Simulation summary

Compound & Symmetry & System & Method & Remark & Result \\
\hline
Co2Ni2PdPt5Cu6 & P1 & - & HSE & doubtful: it includes the strain energy of another functional's geometry & formation energy per atom -0.15 eV atom⁻¹ \\
Ga$_{3}$AlSe$_{4}$ & P3m1 & substitutional As on the Se site (site 5 of 8), 1 in 24 & HSE06+D3(BJ) & - & calculated largest E$_{g}$ near the Fermi energy 0.732 eV; calculated energy gap between occupied and unoccupied states 0.000 eV; largest on-site spin moment 0.227 μB \\